amorphous InGaZnO₄ generated with a cooling rate of 270 K/ps, O atom (bonded to 1 In and 2 Ga; 2.72 Å from the defect) at an O vacancy (charge 0; the missing O was bonded to 3 In and 1 Ga; nearest metals In at 1.5 Å, In at 2.1 Å, In at 2.4 Å, Ga at 2.8 Å and In at 3.7 Å)
functional: r²SCAN
remark: not checked against measurements; a learned potential made the glass; with the core hole its sign may differ
initial-state O 1s core-level shift (CLS) from the mean O binding energy in the defect-free film: 0.33 eV
change in the atom's initial-state O 1s binding energy on introducing the defect: 0.17 eV